Relaxed structures from a DFT study of Pd on Mo's site at the ⟨100⟩ edge dislocation in Mo (Im-3m)

They can include metastable forms and reference structures, such as a clean host or a free molecule. Learned potentials proposed many of the starting structures, and made any amorphous part.

The defect in the dipole's cell (Mo587Pd), relaxed in PBEsol with the first 380 atoms held:
588
Lattice="33.1361 0 0 0.0801 30.9729 2.2131 0 0 8.8525" pbc="T T T"
Mo 2.434 0.115 2.214
Mo 15.677 0.063 2.215
Mo 5.752 0.269 2.214
Mo 12.323 0.321 2.215
Mo 9.05 0.395 2.215
Mo 23.997 1.814 2.214
Mo 20.755 1.873 2.214
Mo 27.247 1.895 2.215
Mo 30.522 2.029 2.214
Mo 17.471 2.063 2.214
Mo 0.67 2.172 2.214
Mo 3.99 2.324 2.214
Mo 14.122 2.3 2.215
Mo 7.349 2.524 2.214
Mo 10.694 2.629 2.215
Mo 22.416 4.029 2.215
Mo 25.617 4.036 2.215
Mo 19.206 4.133 2.215
Mo 28.83 4.128 2.214
Mo 15.973 4.303 2.215
Mo 32.056 4.253 2.214
Mo 2.166 4.386 2.214
Mo 5.458 4.538 2.214
Mo 12.685 4.525 2.216
Mo 8.857 4.796 2.215
Mo 24.039 6.228 2.215
Mo 20.884 6.273 2.215
Mo 27.196 6.273 2.215
Mo 17.724 6.394 2.215
Mo 30.359 6.372 2.214
Mo 0.39 6.494 2.215
Mo 3.573 6.622 2.215
Mo 11.289 6.626 2.218
Mo 14.548 6.554 2.215
Mo 6.757 6.777 2.215
Mo 19.416 8.543 2.215
Mo 22.511 8.459 2.215
Mo 25.614 8.457 2.215
Mo 28.721 8.528 2.214
Mo 31.82 8.642 2.214
Mo 16.344 8.687 2.215
Mo 1.76 8.773 2.214
Mo 13.34 8.846 2.216
Mo 4.787 8.926 2.214
Mo 7.712 9.121 2.216
Mo 10.466 9.086 2.216
Mo 21.018 10.728 2.215
Mo 24.078 10.677 2.214
Mo 27.144 10.715 2.214
Mo 30.202 10.817 2.214
Mo 17.98 10.856 2.215
Mo 0.104 10.951 2.214
Mo 14.979 11.032 2.215
Mo 3.113 11.105 2.214
Mo 12.019 11.245 2.215
Mo 6.087 11.284 2.215
Mo 9.059 11.44 2.216
Mo 31.664 13.139 2.214
Mo 1.531 13.295 2.214
Mo 13.554 13.409 2.215
Mo 4.524 13.46 2.214
Mo 7.526 13.598 2.215
Mo 10.556 13.59 2.215
Mo 33.128 15.487 2.214
Mo 2.993 15.645 2.214
Mo 6.005 15.781 2.215
Mo 9.036 15.83 2.215
Mo 12.066 15.757 2.214
Mo 1.456 17.835 2.215
Mo 4.477 17.969 2.215
Mo 10.555 18.044 2.214
Mo 7.514 18.054 2.215
Mo 2.918 20.157 2.215
Mo 5.977 20.26 2.215
Mo 9.043 20.297 2.214
Mo 1.3 22.333 2.214
Mo 4.4 22.446 2.214
Mo 7.506 22.517 2.214
Mo 10.61 22.515 2.213
Mo 2.761 24.602 2.214
Mo 5.925 24.702 2.214
Mo 9.081 24.747 2.214
Mo 1.064 26.721 2.214
Mo 4.29 26.847 2.214
Mo 7.504 26.938 2.214
Mo 10.705 26.945 2.214
Mo 32.45 28.802 2.214
Mo 2.599 28.945 2.214
Mo 5.874 29.08 2.214
Mo 12.366 29.101 2.214
Mo 9.124 29.161 2.214
Mo 30.687 30.859 2.214
Mo 0.778 0.038 4.427
Mo 4.091 0.192 4.427
Mo 13.983 0.196 4.428
Mo 7.407 0.346 4.428
Mo 10.68 0.395 4.428
Mo 22.375 1.824 4.427
Mo 25.617 1.842 4.427
Mo 19.115 1.961 4.427
Mo 28.881 1.958 4.428
Mo 32.161 2.1 4.427
Mo 2.322 2.247 4.427
Mo 15.801 2.174 4.428
Mo 5.661 2.414 4.427
Mo 12.339 2.514 4.428
Mo 9 2.595 4.428
Mo 24.013 4.018 4.428
Mo 20.811 4.069 4.428
Mo 27.222 4.077 4.428
Mo 17.583 4.215 4.428
Mo 30.44 4.188 4.428
Mo 0.538 4.319 4.428
Mo 14.342 4.405 4.428
Mo 3.791 4.456 4.427
Mo 7.144 4.661 4.428
Mo 10.455 4.899 4.429
Mo 22.459 6.238 4.428
Mo 25.615 6.241 4.428
Mo 19.301 6.326 4.428
Mo 28.774 6.317 4.427
Mo 31.938 6.432 4.428
Mo 16.128 6.475 4.428
Mo 1.97 6.557 4.427
Mo 12.932 6.615 4.43
Mo 5.148 6.69 4.428
Mo 8.415 6.878 4.427
Mo 24.06 8.447 4.428
Mo 20.96 8.493 4.428
Mo 27.167 8.486 4.428
Mo 17.872 8.609 4.428
Mo 30.271 8.582 4.427
Mo 0.225 8.705 4.427
Mo 3.281 8.844 4.428
Mo 14.824 8.769 4.429
Mo 11.86 8.926 4.429
Mo 6.259 9.002 4.428
Mo 9.098 9.301 4.43
Mo 22.546 10.692 4.428
Mo 25.611 10.685 4.427
Mo 19.496 10.786 4.428
Mo 28.675 10.76 4.427
Mo 16.474 10.94 4.428
Mo 31.725 10.88 4.427
Mo 1.613 11.026 4.427
Mo 13.495 11.123 4.428
Mo 4.602 11.191 4.428
Mo 7.555 11.398 4.428
Mo 10.557 11.389 4.429
Mo 30.156 13.068 4.427
Mo 0.031 13.216 4.427
Mo 15.046 13.31 4.428
Mo 3.028 13.378 4.427
Mo 6.022 13.54 4.428
Mo 12.062 13.508 4.428
Mo 9.043 13.622 4.428
Mo 31.628 15.407 4.428
Mo 1.492 15.567 4.427
Mo 4.498 15.715 4.428
Mo 13.567 15.676 4.427
Mo 7.518 15.821 4.428
Mo 10.553 15.811 4.428
Mo 33.089 17.759 4.428
Mo 2.965 17.906 4.428
Mo 5.994 18.022 4.428
Mo 12.071 18.002 4.427
Mo 9.035 18.062 4.428
Mo 1.396 20.094 4.428
Mo 4.446 20.214 4.428
Mo 7.51 20.289 4.427
Mo 10.575 20.283 4.427
Mo 2.85 22.392 4.428
Mo 5.954 22.488 4.427
Mo 9.06 22.527 4.427
Mo 1.182 24.542 4.427
Mo 4.346 24.657 4.427
Mo 7.506 24.734 4.427
Mo 10.661 24.736 4.427
Mo 32.583 26.655 4.427
Mo 2.68 26.786 4.427
Mo 5.898 26.898 4.427
Mo 12.31 26.905 4.427
Mo 9.107 26.956 4.427
Mo 0.96 28.874 4.427
Mo 4.24 29.016 4.427
Mo 14.005 29.014 4.428
Mo 7.503 29.132 4.427
Mo 10.745 29.151 4.428
Mo 29.029 30.782 4.428
Mo 32.342 30.936 4.427
Mo 2.434 0.115 6.641
Mo 15.677 0.063 6.641
Mo 5.753 0.269 6.64
Mo 12.323 0.321 6.641
Mo 9.05 0.395 6.641
Mo 23.997 1.814 6.641
Mo 20.755 1.873 6.64
Mo 27.247 1.895 6.641
Mo 30.522 2.029 6.641
Mo 17.471 2.063 6.641
Mo 0.67 2.172 6.641
Mo 3.99 2.324 6.64
Mo 14.122 2.3 6.641
Mo 7.349 2.524 6.641
Mo 10.694 2.629 6.641
Mo 22.416 4.029 6.641
Mo 25.617 4.036 6.641
Mo 19.206 4.133 6.641
Mo 28.83 4.128 6.641
Mo 15.973 4.303 6.641
Mo 32.056 4.253 6.641
Mo 2.166 4.386 6.641
Mo 5.458 4.538 6.64
Mo 12.685 4.525 6.642
Mo 8.857 4.797 6.641
Mo 24.039 6.228 6.641
Mo 20.884 6.273 6.641
Mo 27.196 6.273 6.641
Mo 17.724 6.394 6.641
Mo 30.359 6.372 6.64
Mo 0.39 6.494 6.641
Mo 3.573 6.622 6.641
Mo 11.289 6.626 6.643
Mo 14.548 6.554 6.642
Mo 6.757 6.777 6.641
Mo 19.416 8.543 6.641
Mo 22.511 8.459 6.641
Mo 25.614 8.457 6.641
Mo 28.721 8.528 6.641
Mo 31.82 8.642 6.64
Mo 16.344 8.687 6.642
Mo 1.76 8.773 6.64
Mo 13.34 8.846 6.643
Mo 4.787 8.926 6.641
Mo 7.712 9.121 6.642
Mo 10.466 9.086 6.643
Mo 21.018 10.728 6.641
Mo 24.078 10.677 6.641
Mo 27.144 10.715 6.64
Mo 30.202 10.817 6.64
Mo 17.98 10.856 6.641
Mo 0.104 10.951 6.64
Mo 14.979 11.032 6.641
Mo 3.113 11.105 6.64
Mo 12.019 11.245 6.641
Mo 6.087 11.284 6.641
Mo 9.059 11.44 6.642
Mo 31.664 13.139 6.64
Mo 1.531 13.295 6.64
Mo 13.554 13.409 6.641
Mo 4.524 13.46 6.64
Mo 7.526 13.598 6.641
Mo 10.556 13.59 6.641
Mo 33.128 15.487 6.64
Mo 2.993 15.645 6.641
Mo 6.005 15.781 6.641
Mo 9.036 15.83 6.641
Mo 12.066 15.757 6.641
Mo 1.456 17.835 6.641
Mo 4.477 17.969 6.641
Mo 10.555 18.044 6.64
Mo 7.514 18.054 6.641
Mo 2.918 20.157 6.641
Mo 5.977 20.26 6.641
Mo 9.043 20.297 6.64
Mo 1.3 22.333 6.641
Mo 4.4 22.446 6.641
Mo 7.506 22.517 6.64
Mo 10.61 22.515 6.64
Mo 2.761 24.602 6.641
Mo 5.925 24.702 6.64
Mo 9.081 24.747 6.64
Mo 1.064 26.721 6.64
Mo 4.29 26.847 6.64
Mo 7.504 26.938 6.64
Mo 10.705 26.945 6.64
Mo 32.45 28.802 6.641
Mo 2.599 28.945 6.64
Mo 5.874 29.08 6.64
Mo 12.366 29.101 6.641
Mo 9.124 29.161 6.64
Mo 30.687 30.859 6.641
Mo 0.778 0.038 8.854
Mo 4.091 0.192 8.854
Mo 13.983 0.196 8.854
Mo 7.407 0.346 8.854
Mo 10.68 0.395 8.855
Mo 22.375 1.824 8.854
Mo 25.617 1.842 8.854
Mo 19.115 1.961 8.854
Mo 28.881 1.958 8.855
Mo 32.161 2.1 8.854
Mo 2.322 2.247 8.854
Mo 15.801 2.174 8.855
Mo 5.661 2.414 8.854
Mo 12.339 2.514 8.855
Mo 9 2.595 8.855
Mo 24.013 4.018 8.855
Mo 20.811 4.069 8.854
Mo 27.222 4.077 8.854
Mo 17.583 4.215 8.854
Mo 30.44 4.188 8.854
Mo 0.538 4.319 8.854
Mo 14.341 4.405 8.855
Mo 3.791 4.456 8.854
Mo 7.144 4.661 8.855
Mo 10.456 4.897 8.856
Mo 22.459 6.238 8.855
Mo 25.615 6.241 8.855
Mo 19.301 6.326 8.855
Mo 28.774 6.317 8.854
Mo 31.938 6.432 8.855
Mo 16.128 6.475 8.855
Mo 1.97 6.557 8.854
Mo 12.932 6.615 8.857
Mo 5.148 6.69 8.855
Mo 8.415 6.878 8.854
Mo 24.06 8.447 8.855
Mo 20.96 8.493 8.855
Mo 27.167 8.486 8.854
Mo 17.872 8.609 8.855
Mo 30.271 8.582 8.854
Mo 0.225 8.705 8.854
Mo 3.281 8.844 8.854
Mo 14.824 8.769 8.856
Mo 11.86 8.926 8.856
Mo 6.259 9.002 8.855
Mo 9.098 9.301 8.856
Mo 22.546 10.692 8.854
Mo 25.611 10.685 8.854
Mo 19.496 10.786 8.855
Mo 28.675 10.76 8.854
Mo 16.474 10.94 8.855
Mo 31.725 10.88 8.854
Mo 1.613 11.026 8.854
Mo 13.495 11.123 8.855
Mo 4.602 11.192 8.854
Mo 7.555 11.398 8.854
Mo 10.557 11.389 8.855
Mo 30.156 13.068 8.854
Mo 0.031 13.216 8.854
Mo 15.046 13.31 8.855
Mo 3.028 13.378 8.854
Mo 6.022 13.54 8.855
Mo 12.062 13.508 8.855
Mo 9.043 13.622 8.855
Mo 31.628 15.407 8.854
Mo 1.492 15.567 8.854
Mo 4.498 15.715 8.855
Mo 13.567 15.676 8.854
Mo 7.518 15.821 8.855
Mo 10.553 15.811 8.854
Mo 33.089 17.759 8.855
Mo 2.965 17.906 8.854
Mo 5.994 18.022 8.855
Mo 12.071 18.002 8.854
Mo 9.035 18.062 8.854
Mo 1.396 20.094 8.855
Mo 4.446 20.214 8.854
Mo 7.51 20.289 8.854
Mo 10.575 20.283 8.854
Mo 2.85 22.392 8.854
Mo 5.954 22.488 8.854
Mo 9.06 22.527 8.854
Mo 1.182 24.542 8.854
Mo 4.346 24.657 8.854
Mo 7.506 24.734 8.854
Mo 10.661 24.736 8.853
Mo 32.583 26.655 8.854
Mo 2.68 26.786 8.854
Mo 5.898 26.898 8.854
Mo 12.31 26.905 8.854
Mo 9.107 26.956 8.854
Mo 0.96 28.874 8.854
Mo 4.24 29.016 8.854
Mo 14.005 29.014 8.854
Mo 7.503 29.132 8.854
Mo 10.745 29.151 8.854
Mo 29.029 30.782 8.854
Mo 32.342 30.936 8.854
Mo 22.566 12.93 2.214
Mo 25.607 12.921 2.214
Mo 19.54 13.039 2.215
Mo 28.644 13.008 2.214
Mo 16.539 13.214 2.215
Mo 24.086 15.143 2.214
Mo 21.055 15.216 2.214
Mo 27.116 15.195 2.214
Mo 30.127 15.332 2.214
Mo 18.054 15.39 2.215
Mo 15.065 15.584 2.214
Mo 22.567 17.376 2.214
Mo 25.589 17.382 2.214
Mo 28.59 17.518 2.215
Mo 19.571 17.569 2.214
Mo 31.586 17.681 2.215
Mo 16.586 17.764 2.214
Mo 13.583 17.936 2.214
Mo 24.037 19.553 2.213
Mo 21.127 19.737 2.213
Mo 27.007 19.707 2.213
Mo 29.994 19.871 2.215
Mo 18.163 19.952 2.214
Mo 33.012 20.023 2.215
Mo 15.151 20.121 2.214
Mo 12.106 20.246 2.214
Mo 25.319 21.877 2.213
Mo 28.3 22.047 2.215
Mo 19.86 22.141 2.212
Pd 22.628 22.1 2.212
Mo 31.351 22.199 2.215
Mo 16.807 22.283 2.213
Mo 13.713 22.429 2.214
Mo 26.366 24.19 2.214
Mo 29.549 24.346 2.214
Mo 18.586 24.414 2.214
Mo 21.918 24.52 2.212
Mo 32.73 24.477 2.214
Mo 15.403 24.574 2.214
Mo 12.238 24.7 2.214
Mo 24.368 26.187 2.214
Mo 27.679 26.431 2.215
Mo 20.397 26.478 2.212
Mo 30.959 26.585 2.214
Mo 17.145 26.666 2.214
Mo 13.915 26.838 2.214
Mo 22.441 28.332 2.214
Mo 25.792 28.46 2.214
Mo 18.966 28.683 2.214
Mo 29.137 28.65 2.215
Mo 15.643 28.91 2.214
Mo 20.798 30.647 2.214
Mo 24.071 30.577 2.214
Mo 27.373 30.708 2.215
Mo 17.438 30.912 2.214
Mo 24.087 12.912 4.427
Mo 21.05 12.972 4.427
Mo 27.127 12.955 4.428
Mo 18.036 13.119 4.429
Mo 22.569 15.161 4.428
Mo 25.604 15.156 4.425
Mo 19.552 15.297 4.425
Mo 28.623 15.262 4.427
Mo 16.56 15.489 4.428
Mo 24.079 17.353 4.426
Mo 27.093 17.443 4.424
Mo 21.06 17.46 4.425
Mo 30.089 17.599 4.427
Mo 18.08 17.67 4.424
Mo 15.087 17.857 4.427
Mo 22.561 19.561 4.435
Mo 25.552 19.592 4.428
Mo 28.508 19.788 4.424
Mo 19.637 19.852 4.424
Mo 31.503 19.949 4.427
Mo 16.654 20.035 4.423
Mo 13.629 20.189 4.427
Mo 23.982 21.672 4.429
Mo 26.83 21.976 4.418
Mo 29.83 22.128 4.426
Mo 18.313 22.207 4.422
Mo 32.892 22.267 4.427
Mo 15.256 22.363 4.425
Mo 12.163 22.48 4.426
Mo 24.722 24.088 4.444
Mo 27.978 24.278 4.427
Mo 20.213 24.369 4.422
Mo 31.151 24.413 4.429
Mo 16.995 24.495 4.423
Mo 13.822 24.645 4.427
Mo 22.699 26.049 4.392
Mo 25.994 26.312 4.432
Mo 29.334 26.515 4.427
Mo 18.763 26.567 4.433
Mo 15.534 26.756 4.427
Mo 24.133 28.38 4.425
Mo 20.783 28.45 4.421
Mo 27.469 28.561 4.428
Mo 30.801 28.727 4.427
Mo 17.31 28.801 4.43
Mo 22.44 30.574 4.426
Mo 25.716 30.629 4.429
Mo 19.138 30.777 4.429
Mo 21.263 22.044 4.493
Mo 22.567 12.928 6.641
Mo 25.608 12.922 6.64
Mo 19.54 13.038 6.641
Mo 28.644 13.006 6.64
Mo 16.539 13.212 6.641
Mo 24.086 15.143 6.64
Mo 21.055 15.215 6.64
Mo 27.115 15.198 6.64
Mo 30.126 15.332 6.641
Mo 18.054 15.392 6.641
Mo 15.066 15.583 6.64
Mo 22.567 17.382 6.64
Mo 25.593 17.381 6.64
Mo 28.592 17.52 6.641
Mo 19.567 17.561 6.64
Mo 31.586 17.68 6.641
Mo 16.583 17.764 6.64
Mo 13.582 17.935 6.64
Mo 24.062 19.539 6.64
Mo 21.094 19.718 6.64
Mo 27.026 19.696 6.64
Mo 18.145 19.942 6.64
Mo 30.002 19.87 6.641
Mo 33.014 20.022 6.641
Mo 15.145 20.118 6.64
Mo 12.104 20.245 6.64
Mo 22.655 21.857 6.639
Mo 25.413 21.858 6.64
Mo 28.333 22.046 6.641
Mo 19.761 22.128 6.638
Mo 31.358 22.198 6.641
Mo 16.771 22.285 6.64
Mo 13.706 22.429 6.64
Mo 26.37 24.196 6.64
Mo 29.55 24.347 6.64
Mo 18.577 24.421 6.64
Mo 21.854 24.354 6.639
Mo 32.73 24.478 6.64
Mo 15.4 24.577 6.64
Mo 12.238 24.701 6.64
Mo 24.275 26.181 6.64
Mo 27.673 26.436 6.641
Mo 20.45 26.453 6.639
Mo 30.959 26.586 6.641
Mo 17.144 26.668 6.64
Mo 13.914 26.839 6.64
Mo 22.435 28.335 6.64
Mo 25.779 28.452 6.641
Mo 29.136 28.65 6.641
Mo 18.995 28.671 6.64
Mo 15.648 28.909 6.641
Mo 20.8 30.646 6.64
Mo 24.07 30.577 6.64
Mo 27.37 30.705 6.641
Mo 17.444 30.911 6.64
Mo 22.561 19.561 8.844
Mo 23.98 21.673 8.848
Mo 21.261 22.043 8.784
Mo 24.723 24.088 8.838
Mo 25.995 26.312 8.849
Mo 18.763 26.567 8.847
Mo 24.087 12.912 8.854
Mo 21.05 12.972 8.854
Mo 27.127 12.955 8.852
Mo 18.036 13.119 8.853
Mo 22.569 15.161 8.853
Mo 25.604 15.155 8.855
Mo 19.552 15.297 8.856
Mo 28.622 15.262 8.853
Mo 16.56 15.489 8.854
Mo 24.079 17.353 8.854
Mo 27.093 17.443 8.856
Mo 21.06 17.461 8.855
Mo 30.089 17.599 8.855
Mo 18.08 17.67 8.857
Mo 15.088 17.857 8.854
Mo 25.552 19.592 8.852
Mo 28.508 19.788 8.857
Mo 19.637 19.852 8.856
Mo 31.503 19.949 8.855
Mo 16.654 20.035 8.857
Mo 13.629 20.189 8.853
Mo 26.829 21.976 8.861
Mo 29.83 22.128 8.855
Mo 18.312 22.207 8.857
Mo 32.892 22.267 8.855
Mo 15.256 22.363 8.855
Mo 12.163 22.48 8.854
Mo 27.978 24.278 8.853
Mo 20.213 24.37 8.854
Mo 31.151 24.413 8.853
Mo 16.995 24.495 8.857
Mo 13.822 24.645 8.853
Mo 22.699 26.049 8.887
Mo 29.334 26.515 8.854
Mo 15.534 26.756 8.854
Mo 20.783 28.45 8.858
Mo 24.133 28.38 8.855
Mo 27.469 28.561 8.854
Mo 30.801 28.727 8.855
Mo 17.31 28.801 8.851
Mo 22.44 30.574 8.854
Mo 25.716 30.629 8.852
Mo 19.138 30.777 8.852
